At the DFT-HSE06 level, a (010) thin film of VRh5 (about 11 Å thick) shows a computed band gap of 0.00 eV.
According to HSE06+D3(BJ), the Sb_Te defect (site 1 of 4) in vanadium(IV) telluride (P-6m2, No. 187) (4.17% Sb) has a net spin moment of the cell of 13.76 μB and a largest spin moment on one atom of 1.796 μB.
At the r2SCAN+rVV10 level, a 2D slab of nickel(IV) oxide (P63mc, No. 186) (3 layers) shows an electron affinity of 7.09 eV.
According to mBEEF, the Ca4PtAu (101) surface (P4/mmm, No. 123) (8.1 Å film) (remark: doubtful: it includes the strain energy of another functional's geometry) has a surface energy of 0.45 J/m2.
According to DFT-HSE06, CdZn3S3Te (R3m) has a computed widest gap near the Fermi level of 1.974 eV and a computed gap between filled and empty levels of 1.974 eV.
At the PET-OMat-S+D3(BJ) (machine-learned potential) level, Ga4Al4TeSe3S4 (P3m1, No. 156) shows an elastic constant C44 of 8.60 GPa, a highest zone-centre vibration of the computed cell of 423.2 cm⁻¹, an energy of mixing from GaAlTeS and GaAlSeS in the P3m1 structure of 1.505 meV/atom and a Poisson's ratio (Hill average) of 0.247.
At the DFT-r2SCAN level, the Ti2TaGe (110) surface (P4/mmm, No. 123) (11.7 Å film) shows a mean distance to the nearest neighbour of 2.722 Å, a distance between the film's outermost nuclei of 9.985 Å and a shortest distance between two atoms of 2.672 Å.
At the DFT-r2SCAN level, CoIn4 (Pm-3m, No. 221) shows a volume of 24.3 Å³/atom.